Computed values

formula; space group; case; functional; solution energy of Na on the Si site [eV]; solution energy of Na on the Si site at saturation [eV]; change in supercell volume on replacing one silicon atom with sodium [Å3]
FeB-type HfSi; Pnma; dilute Na solute; DFT (r2SCAN); 3.57; 3.57; 9.4